DFT results

ωB97M-V/C-PCM//B3LYP-D4 with no outer waters predicts that [Cu(NH₃)(H₂O)₄]²⁺ + NH₃ = [Cu(NH₃)₂(H₂O)₄]²⁺ (aqueous) (remark: the same calculation in ωB97M-V/SMD missed its lab check) has a log10 of the binding constant at 25 °C of 9.7.
PBE0-D3(BJ)/SMD//B3LYP-D4 with no outer waters gives the aqueous equilibrium [Ru(H2O)6]³⁺ + P2O7⁴⁻ ⇌ [Ru(P2O7)(H2O)4]⁻ + 2 H2O (ligand, in any protonation state: pyrophosphate) (remark: the same calculation in ωB97M-V/SMD missed its lab check; the method's mean absolute error on like measurements is 8.8 log units) a log10 of the binding constant at 25 °C of 51.3.
ωB97M-V/C-PCM//B3LYP-D4 with no outer waters gives the aqueous equilibrium [Ce(H2O)8]³⁺ + C2H4O7P2⁴⁻ ⇌ [Ce(C2H5O7P2)(OH)(H2O)5]⁻ + 2 H2O (ligand, in any protonation state: 1-hydroxyethane-1,1-diphosphonate) (remark: the same calculation in ωB97M-V/SMD missed its lab check) a log10 of the binding constant at 25 °C of 55.1.
PBE0-D3(BJ)/SMD//B3LYP-D4 with 12 explicit outer waters gives the equilibrium [NiF₂(H₂O)₄](aq) + F⁻(aq) ⇌ [NiF₃(H₂O)₃]⁻(aq) + H₂O (remark: the same calculation in ωB97M-V/SMD missed its lab check; the method's mean absolute error on like measurements is 2.2 log units) a log10 of the binding constant at 25 °C of -1.6.
LC-ωPBE-D3(BJ)/SMD//B3LYP-D4 with no outer waters gives the ligand substitution [Ni(H₂O)₆]²⁺ + H₂PO₂⁻ ⇄ [Ni(H₂PO₂)(H₂O)₅]⁺ + H₂O in aqueous medium (ligand, in any protonation state: hypophosphite) (remark: the same calculation in ωB97M-V/SMD missed its lab check; the method's mean absolute error on like measurements is 8.8 log units) a log10 of the binding constant at 25 °C of 6.9.
ωB97M-V/C-PCM//B3LYP-D4 with no outer waters predicts that the aqueous-phase ligand substitution [Zn(H₂O)₆]²⁺ + C₃H₆NO₂⁻ → [Zn(C₃H₆NO₂)(H₂O)₄]⁺ + 2 H₂O (ligand, in any protonation state: L-alaninate) (remark: the same calculation in ωB97M-V/SMD missed its lab check) has a log10 of the binding constant at 25 °C of 16.6.
LC-ωPBE-D3(BJ)/SMD//B3LYP-D4 with no outer waters gives the aqueous equilibrium [Mn(H2O)6]²⁺ + C3H4N2 ⇌ [Mn(C3H4N2)(H2O)5]²⁺ + H2O (ligand, in any protonation state: pyrazole) (remark: the same calculation in ωB97M-V/SMD missed its lab check; the method's mean absolute error on like measurements is 8.8 log units) a log10 of the binding constant at 25 °C of 2.2.
ωB97M-V/C-PCM//B3LYP-D4 with no outer waters gives the aqueous-phase ligand substitution [Sn(H₂O)₅]²⁺ + C₃H₃N₂⁻ → [Sn(C₃H₄N₂)(OH)(H₂O)₂]⁺ + 2 H₂O (ligand, in any protonation state: pyrazole) (remark: the same calculation in ωB97M-V/SMD missed its lab check) a log10 of the binding constant at 25 °C of 28.2.
ωB97M-V/C-PCM//B3LYP-D4 with no outer waters gives the aqueous-phase ligand substitution [Cu(H₂O)₆]²⁺ + C₃H₆NO₃⁻ → [Cu(C₃H₆NO₃)(H₂O)₄]⁺ + 2 H₂O (ligand, in any protonation state: L-serinate) (remark: the same calculation in ωB97M-V/SMD missed its lab check) a log10 of the binding constant at 25 °C of 22.5.
ωB97M-V/SMD//B3LYP-D4 with 12 explicit outer waters gives the formation of [Ga(C₃H₄N₂)₂(H₂O)₄]³⁺ from [Ga(C₃H₄N₂)(H₂O)₅]³⁺ and C₃H₄N₂ in water with loss of H₂O (ligand, in any protonation state: imidazole) (remark: this method missed its lab check; the method's mean absolute error on like measurements is 1.8 log units) a log10 of the binding constant at 25 °C of 3.8 and a standard Gibbs energy of reaction at 25 °C of -21.7 kJ/mol.
ωB97M-V/SMD//B3LYP-D4 with 12 explicit outer waters predicts that [Ru(H₂O)₆]^3+ + C₂H₂N₃^- <=> [Ru(C₂H₃N₃)(OH)(H₂O)₄]^2+ + H₂O (aqueous) (ligand, in any protonation state: 1,2,3-triazole) (remark: this method missed its lab check; the method's mean absolute error on like measurements is 1.8 log units) has a log10 of the binding constant at 25 °C of 15.9 and a standard Gibbs energy of reaction at 25 °C of -91.0 kJ/mol.
PBE0-D3(BJ)/SMD//B3LYP-D4 with no outer waters gives the aqueous-phase ligand substitution [Sr(H₂O)₉]²⁺ + H₂PO₄⁻ → [Sr(H₂PO₄)(H₂O)₇]⁺ + 2 H₂O (ligand, in any protonation state: phosphate) (remark: the same calculation in ωB97M-V/SMD missed its lab check; the method's mean absolute error on like measurements is 8.8 log units) a log10 of the binding constant at 25 °C of 4.1.
DLPNO-CCSD(T)/CBS//B3LYP-D4 plus ωB97M-V/SMD solvation with no outer waters predicts that the aqueous equilibrium [SbCl4(H2O)]⁻ + Cl⁻ ⇌ [SbCl5]²⁻ + H2O (remark: the same calculation in ωB97M-V/SMD missed its lab check; the method's mean absolute error on like measurements is 9.5 log units) has a log10 of the binding constant at 25 °C of 3.8.
r2SCAN-D4/SMD//B3LYP-D4 with 12 explicit outer waters gives the complex formation equilibrium [Ru(C₂H₈N₂)(H₂O)₄]³⁺ + C₂H₈N₂ ⇄ [Ru(C₂H₈N₂)₂(H₂O)₂]³⁺ + 2 H₂O in aqueous medium (ligand, in any protonation state: ethylenediamine) (remark: the same calculation in ωB97M-V/SMD missed its lab check; the method's mean absolute error on like measurements is 1.9 log units; a structure keeps a stray imaginary mode) a log10 of the binding constant at 25 °C of 14.9.
ωB97M-V/SMD//B3LYP-D4 with 12 explicit outer waters predicts that the aqueous-phase ligand substitution [Zn(H₂O)₆]²⁺ + C₃H₅NO₂S²⁻ → [Zn(C₃H₅NO₂S)(H₂O)₂] + 4 H₂O (ligand, in any protonation state: L-cysteinate) (remark: this method missed its lab check; the method's mean absolute error on like measurements is 1.8 log units) has a log10 of the binding constant at 25 °C of 13.3 and a standard Gibbs energy of reaction at 25 °C of -75.7 kJ/mol.
PBE0-D3(BJ)/SMD//B3LYP-D4 with 12 explicit outer waters predicts that the reaction [Ga(H₂O)₆]³⁺ + F⁻ ⇌ [GaF(H₂O)₅]²⁺ + H₂O in aqueous solution (remark: the same calculation in ωB97M-V/SMD missed its lab check; the method's mean absolute error on like measurements is 2.2 log units) has a log10 of the binding constant at 25 °C of 6.6.